When LuLaO$_{2}$ [R-3m] is calculated with DFT-PBEsol, the K$_{0}$ is 138 GPa.

When TiAuCuZn [F-43m] is calculated with DFT-PBEsol, the K$_{0}$ is 153 GPa.

When In$_{3}$Al$_{4}$P$_{7}$ [R3m] is calculated with DFT-PBEsol, the K$_{0}$ is 77 GPa.

When SrTaNO$_{2}$ [P4mm] is calculated with SevenNet-0+D3(BJ) (machine-learned potential), the K$_{0}$ is 166 GPa.

We ran DFT-PBEsol on VAu7 [Fm-3m] and found that its K$_{0}$ is 169 GPa.

We ran DFT-PBEsol on TiMoSi$_{4}$C$_{6}$ [Pmm2] and found that its K$_{0}$ is 214 GPa.

When AuIn$_{5}$S$_{4}$Se$_{4}$ [P-42m] is calculated with PET-OMat-S (machine-learned potential), the K$_{0}$ is 26 GPa.

When TiAlMoNi [Cmm2] is calculated with MACE-MPA-0 (machine-learned potential) (remark: doubtful: the cell is unstable against strain in DFT), the K$_{0}$ is 158 GPa.